Simulation summary

compound  symmetry  functional  result
Zn₂Ag₆Sr  P4/mmm  r2SCAN  cell volume per atom 19.4 Å³ per atom
Ru₅NbSc₂B₂  P4/mbm  r2SCAN  CIELAB lightness L* 77; a* (CIELAB colour) -2; b* -2; CIELAB chroma 3
Zn₃WZr₄  P4/mmm  r2SCAN  interband ε_2 at 3 eV 18; interband ε_2 at 5 eV 10
VSi₂O₆  C2/c  r²SCAN+U  3d orbital population per V atom (occupied states) 2.9; centroid of the occupied V 3d PDOS (E_VBM = 0) -3.80 eV; 3p orbital population per Si atom (occupied states) 0.9; centroid of the occupied Si 3p PDOS (E_VBM = 0) -5.94 eV; 2p orbital population per O atom (occupied states) 5.1; centroid of the occupied O 2p PDOS (E_VBM = 0) -4.17 eV
RuCr₃V₄  Pmmm  r2SCAN  net magnetization 0.14 T; spin polarization at the Fermi level -57 %
Ta₂MnRa₃O₉  P-3m1  r²SCAN+U  manganese electric field gradient (V_zz) -0.71 ×10²¹ V/m²; asymmetry parameter η of the Mn EFG tensor 0.01; magnitude of the Mn quadrupole coupling constant 5.63 MHz; highest pure quadrupole resonance frequency of manganese 1.69 MHz; tantalum electric field gradient (V_zz) 3.63 ×10²¹ V/m²; asymmetry parameter η of the Ta EFG tensor 0.00
Zn₄FeTi  F-43m  r2SCAN  CIELAB lightness L* 81; a* (CIELAB colour) 1; b* 15; CIELAB chroma 15
AlCoGe  P4/nmm  r2SCAN  relative change in magnetic moment per unit volumetric strain, (dM/M)/(dV/V) 2.29; bulk modulus 130 GPa